| formula | case | theory | remark | net Ru growth per cycle (400 °C) [atoms/nm²] |
|---|---|---|---|---|
| Ru thermal ALD on Ru(0001) with Ru(PF3)5 as the precursor and O3 as the co-reactant | doses: 10 Pa for 2 s then 100 Pa for 10 s, with 5 s purges | a mean-field microkinetic model on r²SCAN+rVV10//rev-vdW-DF2 (worse than guessing on published processes) | this model missed its lab check; self-limited growth | 2.3 |